DFT results

[r2SCAN+rVV10] amorphous SiO2 with 4.1 OH per nm², reaction O-[C5H15N2Si]* + MoCl5 → O-MoCl4* + [C5H15N2Si]Cl at a full inhibitor layer of tris(dimethylamino)(methyl)silane (bound by SiMe(NMe2)3 + H* → SiC5H15N2* + C2H7N; 1.4 per nm²), less one molecule per cell,, 1.45 nm² cell (remark: one patch of a glass that a learned potential made; the slab has a lower form): transition-state Si–Cl distance (reacting atoms) = 2.54 Å, transition-state Mo–O distance (reacting atoms) = 2.25 Å, transition-state Si–O distance (reacting atoms) = 2.18 Å, transition-state Mo–Cl distance (reacting atoms) = 2.37 Å